When Ba2MgOSr [No. 123] is calculated with HSE06 (remark: doubtful: the cell and its end members may not have kept one structure), the excess enthalpy over a mechanical mixture of Pm-3m Ba3MgO and Pm-3m Sr3MgO is 1.000 meV atom⁻¹.